Calculated properties

Q: What does HSE06 ΔSCF on r2SCAN+rVV10 geometries give for a C atom (bonded to 2 H, C and S) of intact adsorbed BuSH on dried non-crystalline SiO2 with strained, surface-exposed Si and free OH at an areal density of 1.4 nm⁻² (coverage 0.69 per nm²) (remark: not checked against measurements; one small patch, and a learned potential made the glass; the surface is metastable, as it has a lower form)?
A: The core-level C 1s binding-energy shift (relative to C bonded to 2 H, C and S in gaseous BuSH) is 0.92 eV.

Q: What does PBEsol ΔSCF on r2SCAN+rVV10 geometries give for a C atom (in C3H9Si; bonded to 3 H and Si; one of 3 alike) of the adsorbed product of the step SiMe3(NMe2) → SiMe3* + NMe2* on Ru(0001) with a quarter monolayer of atomic oxygen adsorbed at hcp hollows in a (2×2) arrangement (coverage 0.99 per nm²) (remark: not checked against measurements; the product may have lower forms; the hole is probably overscreened in this small cell)?
A: The C 1s core-electron binding energy shift (ΔCEBE) from C with 3 H and one Si as bonded neighbours in an isolated DMATMS molecule, adsorbate-free work function added is -0.33 eV.

Task: estimate the r2SCAN ΔSCF on r2SCAN+rVV10 geometries result for a C atom (in C6H18N3Ti; bonded to 3 H and N; one of 6 alike) of the adsorbed product of the step N-H* + Ti(NMe2)4 → N-Ti(NMe2)3* + HNMe2 on β-Si3N4(0001) with 6.0 NH2 and 6.0 NH per nm² (coverage 0.67 per nm²) (remark: not checked against measurements; the product may have lower forms).
Answer: shift in carbon 1s binding energy from that of carbon bonded to 3 H and N in gaseous tetrakis(dimethylamino)titanium -0.95 eV, initial-state part of the C 1s shift (relative to C bonded to 3 H and N in gaseous Ti(NMe2)4) -0.16 eV and final-state (screening) part of the C 1s shift (relative to C bonded to 3 H and N in gaseous Ti(NMe2)4) -0.79 eV

Q: What does PBEsol ΔSCF on r2SCAN+rVV10 geometries give for a C atom (in C9H17N2Zr; bonded to 3 H and N; one of 4 alike) of the adsorbed product of the step O-H* + ZrCp(NMe2)3 → O-Zr(C5H5)(NMe2)2* + HNMe2 on hydroxylated h-La2O3(0001) with 10.0 OH nm⁻² (coverage 0.83 per nm²) (remark: not checked against measurements; one of several forms of this termination; the surface is metastable, as it has a lower form; the product may have lower forms; a little less sure, as it converged slowly)?
A: The C 1s XPS peak shift on the binding-energy scale, referenced to the C site bonded to 3 H and N in the gas-phase ZrCp(NMe2)3 precursor is -1.82 eV.

Task: estimate the HSE06 ΔSCF result for a C atom (bonded to 1 C at 1.53 Å and 3 Si at 1.92 to 2.03 Å; 0.8 Å from the defect's centre; 1.3 Å into the 4H-SiC from the interface at the Si face (0001) of 4H-SiC) at a regular C-C bond (charge +2; 1.2 Å into the 4H-SiC from the interface at the Si face (0001) of 4H-SiC) in a stack of SiO2/4H-SiC (polar faces, model 4) (remark: atoms' shifts narrowly missed their lab check; one small model of the interface; a bond of the stack has broken).
Answer: change in the same atom's C 1s binding energy on introducing the defect 1.54 eV

Q: What does PBEsol ΔSCF on r2SCAN geometries give for N on C's site next to interstitial H in C [Fd-3m] (charge 0, atom: C with 1 N at 1.45 Å and 3 C at 1.51 to 1.56 Å, 1.5 Å from the defect) (remark: such values missed their lab check)?
A: The C 1s core-level shift relative to the perfect crystal is 0.93 eV.

Task: estimate the PBEsol ΔSCF on r2SCAN+rVV10 geometries result for a C atom (bonded to 3 H and C) of intact adsorbed EtCOOH on Mo(110) surface with a 1/2 ML (2×1) oxygen overlayer in threefold sites (coverage 0.89 per nm²) (remark: not checked against measurements).
Answer: binding-energy shift of the C 1s photoelectron peak, vacuum-referenced by adding the adsorbate-free surface's work function, relative to C attached to 3 H and one C in gas-phase propanoic acid -0.60 eV

Q: What does HSE06 ΔSCF on r2SCAN+rVV10 geometries give for a C atom (in C2H5S; bonded to 2 H, C and S) of reacted EtSH (split into C2H5S (on Ga) and H (on N)) on bare GaN (10-10) substrate (coverage 1.01 per nm²) (remark: not checked against measurements; other products may be lower)?
A: The core-level C 1s binding-energy shift (relative to C bonded to 2 H, C and S in gaseous EtSH) is -1.79 eV.

Q: What does r2SCAN ΔSCF on r2SCAN+rVV10 geometries give for a C atom (bonded to H and C, and to Si of the surface; one of 2 alike) of intact adsorbed C2H2 on pristine NiSi(010) in the Pnma setting with b as the smallest lattice parameter (coverage 0.89 per nm²) (remark: not checked against measurements; the thin slab distorts; the surface is metastable, as it has a lower form)?
A: The C 1s core-level shift (CLS) referenced to gas-phase C2H2 (C bonded to H and C) after addition of the adsorbate-free substrate's work function is -3.44 eV, the initial-state part of the C 1s shift (relative to C bonded to H and C in gaseous C2H2, after adding the adsorbate-free surface's work function) is 0.53 eV and the final-state (screening) part of the C 1s shift (relative to C bonded to H and C in gaseous C2H2, after adding the adsorbate-free surface's work function) is -3.97 eV.

Task: estimate the HSE06 ΔSCF on r2SCAN+rVV10 geometries result for a C atom (bonded to 2 H, O and C) of intact adsorbed EtOH on fluorinated monoclinic HfO2(-111), with 18.3 F per nm² (coverage 0.76 per nm²) (remark: not checked against measurements; the surface is metastable, as it has a lower form; a bond of the surface opens).
Answer: core-level C 1s binding-energy shift (relative to C bonded to 2 H, O and C in gaseous EtOH) 0.59 eV

Q: What does r2SCAN ΔSCF on r2SCAN+rVV10 geometries give for a C atom (bonded to 3 H and Al, and to Si of the surface) of intact adsorbed AlHMe2 on bare Si(100), with buckled dimers (p(2×2)) (coverage 0.85 per nm²) (remark: not checked against measurements; at best metastable, as a reacted form is lower)?
A: The core-level C 1s binding-energy shift (relative to C bonded to 3 H and Al in gaseous AlHMe2) is 0.63 eV, the initial-state part of the C 1s shift (relative to C bonded to 3 H and Al in gaseous AlHMe2) is 3.00 eV and the final-state (screening) part of the C 1s shift (relative to C bonded to 3 H and Al in gaseous AlHMe2) is -2.37 eV.

Q: What does PBEsol ΔSCF on r2SCAN+rVV10 geometries give for a C atom (in CO; bonded to O, and to Ir of the surface; one of 2 alike) of reacted Cr(CO)6 (split into C4CrO4 (on Ir) and 2 × CO (on Ir)) on bare Ir(111) surface (coverage 0.98 per nm²) (remark: not checked against measurements; other products may be lower)?
A: The C 1s BE shift (adsorbate-free surface WF added, ref. C bound to O and Cr in Cr(CO)6 gas) is -1.77 eV.